Calculated properties

| Crystal | Space group | Theory | d_min(S–first shell) [Å] | Longest S–X distance (X = first-shell neighbor) [Å] |
|---|---|---|---|---|
| S | C2/c | HSE06+D3 | 2.021 | 2.054 |
| SSeW | Pm | r2SCAN+D3(BJ) | 2.398 | 2.418 |